DFT results

| crystal | case | method | remark | substitution energy E$_{sub}$ [eV] |
|---|---|---|---|---|
| A15 V$_{3}$Pd | Pt atom occupying a vanadium lattice site (Pt$_{\mathrm{V}}$), sublattice concentration 1/24 | r²SCAN+SOC | - | -0.9 |
| cubic elpasolite Cs$_{2}$KInCl$_{6}$ | Hg atom occupying an In lattice site (Hg$_{\mathrm{In}}$), sublattice concentration 1/4 | rMS-RPBEl | doubtful: it includes the strain energy of another functional's geometry | 4.0 |